Simulation summary

O3 on clean Ag(111), non-dissociative adsorption, θ = 0.87 nm⁻²
functional: r2SCAN+rVV10
shortest O-Ag bond length between adsorbate and surface: 2.20 angstrom
largest change in d(O–O) from the free to the adsorbed molecule: 0.133 angstrom

the reactant complex of the gas-phase protolysis Ru(Me-amd)2(CO)2 + (CH3)3CNH2 → Ru((CH3)3CNH)(Me-amd)(CO)2 + HMe-amd, singlet; HMe-amd: N,N'-dimethylacetamidine, Me-amd: N,N'-dimethylacetamidinate
functional: PW6B95-D3(BJ)//ωB97X-D3(BJ)
remark: not checked against measurements
enthalpy relative to the separated reactants at 298 K: -29.1 kJ/mol

a-InGaZnO4 (low density, 4.75 g/cc), O atom (neighbours Zn at 2.03 Å (which has 4 O), In at 2.06 Å (3 O), In at 2.08 Å (5 O); 5.52 Å from the defect) at an O vacancy holding one H (charge 0; as H on metal; the missing O was bonded to 1 In, 1 Ga and 1 Zn; nearest metals In at 2.1 Å, Zn at 2.1 Å, Ga at 3.0 Å, Ga at 3.5 Å and Zn at 3.7 Å)
functional: DFT-r2SCAN
remark: a learned potential made the glass; this form is never the stable one in HSE06
s-orbital spin population in the atom's PAW sphere: 0.008 electrons
l = 1 projected spin population in the atom's PAW augmentation sphere: 0.111 electrons

rhodium monosilicide (Pnma, No. 62), vacancy-mediated platinum diffusion, replacing rhodium, paired with a rhodium vacancy, b the shortest and c the longest axis
functional: DFT-r2SCAN
remark: not checked against measurements
solute–vacancy binding energy (positive = attractive): 0.18 eV

single Pd_Mo defect on a site 2.3 Å under the stepped (321) surface of Mo
functional: r2SCAN+rVV10 on rescaled rev-vdW-DF2 geometries
remark: the same calculation in rev-vdW-DF2 missed its lab check on pure metals
formation energy of substitutional Pd on the Mo site (referenced to the elemental solids): 1.28 eV
segregation energy relative to the equivalent site 4.0 Å below the surface (negative if this site is favored): 0.37 eV

initially clean Nb(110) after adsorption of 13.0 O atoms per nm², removal of one surface atom as NbO2(g), 0.92 nm² surface cell
functional: RPBE//r2SCAN+rVV10
remark: not checked against measurements; an upper bound
removal energy of the most easily removed site found, with surface species providing any ligands: 5.91 eV

rutile tin(IV) oxide (P42/mnm, No. 136), chromium-on-tin substitution (Cr_Sn), total magnetic moment 2 μB for q = +2 and 1 μB for q = +1
functional: HISS
remark: the spin is unsure; such barriers missed their lab check, and real ones can be far lower
classical barrier for electron capture at charge state +2 (configuration-coordinate diagram): 0.60 eV
Marcus barrier height for electron trapping at the defect with charge +2: 0.55 eV
classical hole trapping barrier from configuration-coordinate potential energy curves, defect charge +1 before capture: 0.02 eV
activation barrier for capture of a hole at charge +1, Marcus model: 0.02 eV

OH-terminated amorphous SiO2 (4.1 OH nm⁻²), band of the Si-O stretch of O bonded to Hf and Si (mixed with the symmetric Hf-O stretch of O bonded to Hf and Si; motion of the slab's own bonds; the higher in wavenumber of 2 such; one mode per cell) at the reacting site before the step (O)2HfCl2* + H2O → (O)2HfCl(OH)* + HCl (earlier: HfCl4 binds at O-H and loses Cl as HCl, then the grafted group loses Cl as HCl to another O-H), cell area 1.5 nm²
functional: r2SCAN+rVV10
remark: not checked against measurements; one small patch, and a learned potential made the glass
IR intensity per cell with the field normal to the surface: 380 km/mol